Simulation summary

According to MACE-MPA-0 (machine-learned potential), AsCdGaO (R3m) has a formation enthalpy of -0.76 eV/atom. According to HSE06 hybrid DFT, BaPdSiSr (R3m) has a formation enthalpy of -0.62 eV/atom. At the PET-OMat-S (machine-learned potential) level, CuGe₂PtSr (I4̄m2) (remark: without LO-TO splitting) shows a highest-frequency Γ mode without LO–TO splitting of 197 cm-1. At the rMS-RPBEl level, Mg₂Pb₃S₅ (R3̄m) shows an orientationally averaged effective hole mass (harmonic average) of 0.282 m_e. At the BEEF-vdW level, Ba₂O₃Sr (Immm) shows a lowest zone-centre optic mode frequency (negative when imaginary) of 71.34 cm-1. At the PET-OMAD-S (machine-learned potential) level, Cu6Ga2N (Fm-3m) shows a polycrystalline shear modulus in the Voigt-Reuss-Hill approximation of 30.80 GPa, an E_Hill of 85.86 GPa, an elastic tensor component C11 of 187.9 GPa, an elastic tensor component C12 of 108.0 GPa, an elastic tensor component C44 of 25.87 GPa and a Hill-averaged Poisson ratio of 0.394. At the PET-MAD-S 1.6 (machine-learned potential) level, La₂Rh (R3̄m) ((0001) plane strained biaxially by -1.6%) shows an energy relative to the unstrained structure of 4.025 meV/atom and an average in-plane stress (tensile positive) of -1.179 GPa. At the HSE06 hybrid DFT level, wurtzite CdTe (P63mc) (-1% uniaxial strain along [0001]) shows a mean strain normal to the load axis of 0.281 %. According to PET-OMat-S (machine-learned potential), Al₆MoTi₄W (C2/m) (remark: without LO-TO splitting) has a highest-frequency Γ mode without LO–TO splitting of 347 cm-1. According to r2SCAN meta-GGA, CsI₂O₆Rb (Pm) has a lowest zone-centre optic mode frequency (negative when imaginary) of 43.28 cm-1, a one-third of the trace of the high-frequency dielectric tensor of 3.240 and a zero-frequency electronic refractive index (directional average) of 1.800. At the PET-OMat-S (machine-learned potential) level, Ca₂SnTe₃ (P3̄m1) shows a formation enthalpy of -1.18 eV/atom. According to GGA-PBEsol, Al₂Bi₃In₂P (P3m1) (cell parameters taken from In₂Al₂PSb₃) (remark: without LO-TO splitting) has a highest-frequency Γ mode without LO–TO splitting of 423 cm-1. According to r2SCAN meta-GGA, Al₂CaTe₄ (P4/nbm) has a unit-cell parameter a of 8.160 angstrom, a lattice constant c of 6.733 angstrom, a mass per unit volume of 4.478 g/cm³, a nearest-neighbor distance averaged over all atoms of 2.741 angstrom, a shortest Al–neighbor distance in the first coordination shell of 2.621 angstrom and a largest Al–ligand distance in the first coordination shell of 2.649 angstrom. According to PET-OMat-S (machine-learned potential), B₂Ni (Pmmn) (remark: without LO-TO splitting) has a highest-frequency Γ mode without LO–TO splitting of 795 cm-1. According to DFT-LDA, H₂PbRb (C2) has an average volume per atom of 26.5 Å^3/atom. At the HSE06 hybrid DFT level, Na2YBiTe4 (P2/m) shows a formation enthalpy of -1.08 eV/atom. According to PET-MAD-S 1.6 (machine-learned potential), BiCu₂In₄SbTe₄ (C222) has a formation enthalpy of -0.29 eV/atom. According to DFT-LDA, B₂Cu₂Mg (I4/mmm) has an average volume per atom of 10.1 Å^3/atom. According to r2SCAN meta-GGA, CdHgIn2F10 (P-1) (remark: without LO-TO splitting) has a highest-frequency Γ mode without LO–TO splitting of 555 cm-1. At the r2SCAN+D3(BJ) level, O₄PdSr₂ (Cmmm) (remark: doubtful) shows a one-third of the trace of the high-frequency dielectric tensor of 4.559 and a zero-frequency electronic refractive index (directional average) of 2.135. At the HSE06 hybrid DFT level, ordered CdSe₀.₂Te₀.₈ (R3m) ((0001) plane strained biaxially by -2%) shows a unit-cell parameter a of 4.492 angstrom, a lattice constant c of 57.00 angstrom, a mass per unit volume of 5.759 g/cm³, a nearest-neighbor distance averaged over all atoms of 2.763 angstrom, a shortest Te–neighbor distance in the first coordination shell of 2.800 angstrom and a largest Te–ligand distance in the first coordination shell of 2.839 angstrom. According to HSE06 hybrid DFT, AgCu₃Ni (Imm2) has a lowest zone-centre optic mode frequency (negative when imaginary) of 98.33 cm-1. At the mBJ level, chalcopyrite zinc germanium dinitride shows an orientationally averaged effective hole mass (harmonic average) of 0.627 m_e. According to PET-OMat-S (machine-learned potential), GeIrV₆ (Pm3̄) has an average volume per atom of 13.6 Å^3/atom. According to PET-OMAD-S (machine-learned potential), Nb2Si3C5 (R3m) has a bulk modulus B of 199 GPa. At the HSE06 hybrid DFT level, germanium (Ge) (Pbam) shows a calculated direct gap Eg,dir of 0.947 eV. According to HSE06 hybrid DFT, GaRhSr (P4/nmm) (under biaxial strain of +1.5% in the (001) plane, other dimensions fixed) has a lowest zone-centre optic mode frequency (negative when imaginary) of 89.08 cm-1. According to r2SCAN+D3(BJ)-ATM, H₆K₂Pd (Fm3̄m) (remark: doubtful) has an orientationally averaged effective hole mass (harmonic average) of 2.602 m_e. According to GGA-PBEsol, AuGaSe₂ (I4̄2d) has a formation enthalpy of -0.29 eV/atom. According to r2SCAN+D3(BJ), zirconium disulphide (ZrS₂) (R3̄m) ((0001) plane strained biaxially by -0.5%) has an average volume per atom of 22.8 Å^3/atom. According to GGA-PBEsol, Ba₃S₂Se (P3̄m1) has an elastic tensor component C13 of 32.93 GPa, an elastic tensor component C33 of 67.31 GPa, an elastic tensor component C44 of 33.94 GPa, a Hill-averaged Poisson ratio of 0.264, a vL (polycrystal) of 4.082 km s⁻¹ and a speed of sound (shear waves, polycrystal) of 2.311 km s⁻¹. According to GGA-PBEsol, Ca₄GeS₅ (I4) (at a pressure of 2 GPa) has a lowest zone-centre optic mode frequency (negative when imaginary) of 93.37 cm-1, a one-third of the trace of the high-frequency dielectric tensor of 6.843, a zero-frequency electronic refractive index (directional average) of 2.616 and a Δn (ne − no) of 0.174.